crystal, space group, functional, result
La₂YLuO₆, Pm, SevenNet-0 (machine-learned potential), VRH shear modulus G 35.53 GPa; Young's modulus (Voigt–Reuss–Hill average) 93.10 GPa; Poisson's ratio (Hill) 0.310; longitudinal wave speed c_L in a polycrystal 4.327 km s⁻¹; polycrystalline transverse sound velocity 2.269 km s⁻¹; Debye temperature (elastic) 304.1 K
SrNbO₂Te, P4/mmm, MACE-MPA-0 (machine-learned potential), VRH shear modulus G 37.02 GPa; Young's modulus (Voigt–Reuss–Hill average) 97.61 GPa; second-order elastic constant C11 212.9 GPa; second-order elastic constant C12 121.7 GPa; second-order elastic constant C13 20.02 GPa; second-order elastic constant C33 126.3 GPa